When an O atom (neighbours Zn at 1.97 Å (which has 3 O), In at 2.16 Å (6 O), In at 2.22 Å (6 O), In at 2.34 Å (4 O); 2.93 Å from the defect) at an O vacancy with one H 4.1 Å away (charge 0; as H on metal; the missing O was bonded to 1 In, 1 Ga and 1 Zn; the metals nearest to the vacant site are In at 2.2 Å, Zn at 2.3 Å, In at 2.5 Å, Zn at 2.5 Å and Zn at 3.2 Å) in amorphous InGaZnO4 generated with a cooling rate of 3 K/ps is calculated with LAK on r2SCAN geometries (remark: a learned potential made the glass; the structure isn't a minimum in HSE06; it may ionize in a larger cell; this form is never the stable one in HSE06), the net s spin on the atom (in its PAW sphere) is 0.008 electrons and the net p spin on the atom (in its PAW sphere) is 0.035 electrons.